* a free-standing (001) film of 6 cation layers cut from anatase (I41/amd) TiO2, at +2% biaxial strain, bare: PBEsol on r2SCAN+rVV10 geometries (remark: not checked against measurements; these methods wrongly put other TiO2 phases below rutile) energy relative to the bulk rutile (P42/mnm) phase without strain 314.7 meV per cation, energy of the equally strained crystal that it was cut from relative to the bulk rutile (P42/mnm) phase without strain -36.1 meV per cation